Calculated properties

Crystal  Space group  Case  experiment  Functional  Remark  Result
low quartz (SiO2)  -  (0001) face, 9.2 Å thick  SiO2 (amorphous): electron affinity 0.9 eV (300 K, approximate)  HSE06@PBE  -  electron affinity 4.38 eV
orthorhombic In-Sn compound InSn(0 1 0) slab  Cmme, no. 67  4.6 Å thick  -  DFT-PBE  -  mean distance to the nearest neighbour 3.164 Å; distance between the film's outermost nuclei 2.250 Å; shortest distance between two atoms 3.119 Å
BN  -  Sn substituting for B in a sheet, 1 in 16  -  DFT (r2SCAN)  -  calculated widest gap near the Fermi level 3.812 eV; calculated gap between filled and empty levels 0.934 eV
zinc-blende SiGe  -  -  -  DFT-PBEsol  -  volume 21.7 Å³/atom
wurtzite AlN  P63mc  (11-20) surface, 6.2 Å film  -  CHGNet 0.3.0 (machine-learned potential)  -  surface energy 1.68 J/m2
zinc-blende GaP(1 1 0) slab  F-43m, no. 216  9.6 Å thick  surface energy 0.94 J/m² ((110) face, fracture energy, fracture experiments)  SCAN  doubtful: it includes the strain energy of another functional's geometry  surface energy 0.93 J/m2
rhombohedral MgZnHf2O6 (magnesium zinc hafnium oxide)  R3, no. 146  -  -  DFT-PBE  -  transverse speed of sound in a polycrystal 3.300 km/s; elastic Debye temperature 482.0 K
monoclinic GeSi3(0 0 1) slab  P2/m, no. 10  13.4 Å slab, dangling bonds saturated with H  -  revPBE  doubtful  surface energy relative to the bulk and H2 molecules 0.243 J/m²
orthorhombic BaAg2SnSe4 (barium silver tin selenide)  I222, no. 23  (0 1 0) face, 7.7 Å thick  -  PET-MAD-S 1.6 (machine-learned potential)  -  surface energy 0.24 J/m2
trigonal GeSi2C2Sn  P3m1, no. 156  -  -  DFT (r2SCAN)  -  density of states within about 0.4 eV of the Fermi level 0.116 states/eV per atom
orthorhombic Ru-Pt-Ni-Al compound RuPt2NiAl4  Pmmm, no. 47  -  -  DFT-PBEsol  -  lattice constant a 3.111 Å; lattice constant b 5.804 Å; lattice constant c 5.905 Å; density 10.25 g/cm³; mean distance to the nearest neighbour 2.557 Å; mean distance from Pt to its 14 nearest neighbours 2.790 Å
trigonal Sr5Ta2Nb2O15 (strontium tantalum niobium oxide)  P-3m1, no. 164  -  -  DFT-PBEsol  -  hole mass (harmonic mean over directions) 1.412 m_e; shear modulus (Hill average) 52.78 GPa; Young's modulus (Hill average) 139.7 GPa; elastic constant C11 249.1 GPa; elastic constant C12 89.59 GPa; elastic constant C13 79.40 GPa
AuI  P42/ncm  sheet, 2 layers  -  PET-OMAD-S+D3(BJ) (machine-learned potential)  -  cleavage energy 0.60 J/m2
gamma-FeSi2(1 1 1) slab  -  12.4 Å thick  -  RPBE  doubtful: it includes the strain energy of another functional's geometry  surface energy 1.22 J/m2
orthorhombic Al5PAs4  Imm2, no. 44  -  -  DFT-PBEsol  -  lattice constant a 3.992 Å; lattice constant b 19.95 Å; lattice constant c 5.637 Å; density 3.444 g/cm³; mean distance to the nearest neighbour 2.426 Å; shortest distance between two atoms 2.379 Å
Ge3N4  -  (0001) film, about 8 Å thick, with Sb for the outermost N  -  DFT-PBE  -  ionization energy 5.12 eV
orthorhombic TiSiO4  Cmmm, no. 65  -  -  DFT-PBEsol  doubtful: it includes the strain energy of another functional's geometry  energy of formation -2.92 eV/atom
defect chalcopyrite ZnGa2S4  I-4  neutral Ga vacancy (site 2 of 2), 35-atom cell  -  HSE06@PBE  -  calculated widest gap near the Fermi level 2.410 eV; calculated gap between filled and empty levels 0.477 eV; net spin moment of the cell 2.998 μB; largest spin moment on one atom 0.309 μB
GeO2  -  (001)-cut slab, slab thickness of about 11 Å  -  PBE+D3(BJ)  -  calculated band gap 2.09 eV
orthorhombic Hf3ZrO8 (hafnium zirconium oxide)  Pmm2, no. 25  neutral vacant hafnium site (site 1 of 2), pure-element reservoirs, 24-atom supercell  -  PW91  doubtful: it includes the strain energy of another functional's geometry  defect formation energy 15.83 eV
monoclinic ZrS2 (zirconium sulfide)  P2_1/c, no. 14  (0 0 1) face, 6.2 Å thick  -  DFT-PBEsol  -  calculated smallest direct gap 1.207 eV
rhombohedral Pd-Au compound PdAu(11-20) slab  R-3m, no. 166  5.7 Å thick  -  SevenNet-l3i5 (machine-learned potential)  -  surface energy 1.37 J/m2
orthorhombic IrMoO5 (iridium molybdenum oxide)  Amm2, no. 38  (1 1 0) face, 6.8 Å thick  -  PET-OMAD-S (machine-learned potential)  -  surface energy 1.10 J/m2
orthorhombic Co-Cu-Al compound CoCuAl2  Cmme, no. 67  -  -  DFT-PBE  -  energy of formation -0.38 eV/atom